First-principles data

At the r2SCAN50 level, YNaPb$_{2}$S$_{4}$ (space group P2/m) (in the YNaSn$_{2}$S$_{4}$ lattice) shows a calculated minimum direct band gap of 4.027 eV.